First-principles data

DFT-LDA run on TiNbGe4 (F222), Ta substituting for Nb, 16.7% Ta finished: density of electronic states g(E) within roughly 0.4 eV on either side of the Fermi level = 0.362 states/eV per atom
RPBE run on monoclinic RuCoAl2 (#4), (001) facet, 9.3-Å-thick slab finished: density of electronic states g(E) within roughly 0.2 eV on either side of the Fermi level = 1.071 states/eV per atom
DFT (PBEsol) run on O3-lithium cobalt dioxide, Pb_Li defect, substituted fraction x = 1/7 finished: unit-cell parameter a = 2.888 Å, c-axis lattice parameter = 14.45 Å, average bond length at the dopant site (6 nearest neighbors) = 2.311 Å, lattice volume change on a per-atom basis = 10.20 %
PET-OMat-S (machine-learned potential) run on cubic Si (elemental silicon) (#206), (001) facet, H-capped slab of thickness 10.0 Å finished: excess energy per unit surface area vs. the bulk and free H2 molecules = 0.024 J/m²
DFT (PBEsol) run on cubic TaMoCo4 (#216), Co_Mo⁰ defect, calculated in a cell of 24 atoms finished: density of electronic states g(E) within roughly 0.4 eV on either side of the Fermi level = 1.535 states/eV per atom, spin polarization around the Fermi energy = -18.05 %, largest atomic spin magnetic moment = 1.352 Bohr magnetons
r2SCAN meta-GGA run on Si2CGe (Pmn21), (100) surface, 5.0 Å film finished: density of electronic states g(E) within roughly 0.2 eV on either side of the Fermi level = 0.412 states/eV per atom
revPBE+D3(BJ) run on monoclinic Sb2AsS2 (#12), (110) facet, 11.0-Å-thick slab finished: VBM depth below vacuum = 5.1 eV
rSCAN run on Ti5Si3 (P63/mcm), Ge substituting for Si, 16.7% Ge finished: density of electronic states g(E) within roughly 0.4 eV on either side of the Fermi level = 0.631 states/eV per atom
DFT (PBEsol) run on orthorhombic Hf2ZrC3 (#71), (001) facet, 19.6-Å-thick slab finished: density of electronic states g(E) within roughly 0.2 eV on either side of the Fermi level = 0.279 states/eV per atom
HSE06@PBE run on wurtzite gallium monoarsenide, (11-20) facet, 8.0-Å-thick slab finished: E_vac − E_CBM = 3.5 eV; vs measured: GaAs (cubic, F-43m): electron affinity 4.07 eV
DFT (PBE) run on tetragonal CrS2 (chromium disulfide) (#122) finished: net magnetic moment μ = 0.6 μ_B/atom
DFT (PBEsol) run on orthorhombic In (indium metal) (#64), (001) facet, 12.6-Å-thick slab finished: work function φ = 4.0 eV; vs measured: In (I4/mmm): work function 4.1 eV (approximate)
DFT (PBE) run on Al2AsSb (P1), S substituting for As (site 3 of 3), 1 in 6 finished: substitution energy E_sub = 0.3 eV
DFT (PBE) run on monoclinic GeSi2O6 (#5), Ge_Si⁰ defect, calculated in a cell of 36 atoms finished: calculated largest energy gap near the Fermi level = 4.305 eV, calculated HOMO-LUMO energy gap ΔEHL = 4.305 eV
DFT (PBEsol) run on monoclinic ZrNb (#11) finished: calculated band gap Eg = 0.0 eV
DFT-LDA run on monoclinic In2GaAl3As6 (#12), (100) facet, 20.4-Å-thick slab finished: surface energy σ = 0.7 J/m²
DFT (PBEsol) run on trigonal Cd2PI (#156), (11-20) facet, 8.7-Å-thick slab finished: surface energy σ = 0.2 J/m²
HSE06@PBE run on HfZrO4 (Pmmn), (010) surface, 3.6 Å film finished: calculated minimum direct band gap = 5.598 eV
SevenNet-l3i5 (machine-learned potential) run on Mg4SSe3 (Pm), As substituting for S, 1 in 4 finished: substitution energy E_sub = 2.2 eV
DFT-LDA run on TiSn2SSe5 (Cm), sheet, 1 layer (remark: doubtful) finished: work function φ = 5.9 eV
DFT (PBEsol) run on AlGaSb2 (P3m1) finished: Hill shear modulus = 29.17 GPa, isotropic Young's modulus in the Voigt–Reuss–Hill (VRH) scheme = 73.87 GPa, elastic constant C11 = 96.09 GPa, elastic constant C12 = 34.89 GPa, elastic constant C13 = 25.10 GPa, elastic constant C33 = 112.1 GPa
DFT (PBE) run on tetragonal CaNi2P2 (#139), (100) facet, 5.8-Å-thick slab finished: calculated band gap Eg = 0.0 eV
DFT (PBE) run on tetragonal CoAg (#129), (110) facet, 3.9-Å-thick slab finished: net magnetic moment μ = 0.9 μ_B/atom
WC run on orthorhombic HfZrTi6Si8 (#65) finished: density of electronic states g(E) within roughly 0.4 eV on either side of the Fermi level = 0.576 states/eV per atom
r2SCAN meta-GGA run on orthorhombic Zr3TiN2 (#38), (010) facet, 3.8-Å-thick slab finished: work function φ = 3.5 eV
r2SCAN meta-GGA run on Zr3RuW2Si3, (010)-cut slab, t_film ≈ 12 Å, surface ∥ parent {10-10}_hex, Pt replacing the outermost Si finished: work function φ = 4.2 eV
DFT-LDA run on MnP-type NiSi (Pnma), (001) surface, 8.4 Å film (remark: doubtful: it includes the strain energy of another functional's geometry) finished: surface energy σ = 2.4 J/m²
HSE06 hybrid DFT run on MoTe2, Sb substituting for Te in a sheet, 12.5% Sb (remark: doubtful: the k-mesh, or the interpolation on it, may be too coarse) finished: M_tot per cell = 0.000 Bohr magnetons, largest atomic spin magnetic moment = 0.000 Bohr magnetons
DFT (PBE) run on L10 PdAu, (110) facet, 8.0-Å-thick slab (remark: doubtful) finished: density of electronic states g(E) within roughly 0.2 eV on either side of the Fermi level = 0.961 states/eV per atom
DFT (PBEsol) run on TiGe2 (titanium digermanide), (010)-cut slab, ca. 11 Å thick, outermost germanium exchanged for aluminum finished: calculated band gap Eg = 0.0 eV
WC+SOC run on LiAg2 (P-3m1), (0001) surface, 6.9 Å film finished: density of electronic states g(E) within roughly 0.2 eV on either side of the Fermi level = 0.317 states/eV per atom
PBE+D3(BJ) run on orthorhombic In2O2ClBr (#25), isolated sheet, layer count 2 finished: cleavage energy Ecl = 0.2 J/m²